Simulation summary

A neutral Ga-on-Ni antisite defect (site 1 of 3) in Y2Ni4Ga3Si (P-4m2) (30-site supercell, all Δμ = 0 relative to the elemental phases) was studied in HSE06 (remark: doubtful: it includes the strain energy of another functional's geometry), where its defect formation energy equals -0.1 eV.

Within LDA, SiS (Imma) (remark: doubtful: the gap is so narrow that the bands may be crossed or inverted) is found to have a computed E_gap of 0.1 eV.

Ni3Cu (Imm2) was studied in PBEsol, where its near-Fermi-level density of states (DOS, window half-width ≈ 0.4 eV) equals 1.398 states/eV per atom, its spin polarization near the Fermi level equals -52.78 % and its largest single-site spin moment (m_max) equals 0.531 μB.

Within AM05, WMo3Ru4 (11-20) (P-6m2) (film 4.1 angstroms in thickness) is found to have a vacuum work function of 3.6 eV.

Mn8Ge (I4/mmm) was studied in PBEsol, where its near-Fermi-level density of states (DOS, window half-width ≈ 0.4 eV) equals 1.232 states/eV per atom.

Within r2SCAN, As on the Se site (site 2 of 2) in Pb4SSe3 (P4/mmm) (site fraction 1/12) (remark: doubtful) is found to have a total magnetic moment per cell of 0.262 μB and a largest single-site spin moment (m_max) of 0.054 μB.

LiBaInCl6 (P312) was studied in r2SCAN+SOC (remark: doubtful), where its reciprocal of the direction-averaged inverse hole effective mass equals 4.724 m₀.

Within LDA, InSbGeTe4 (R3m) is found to have a heat of formation of -0.2 eV/atom.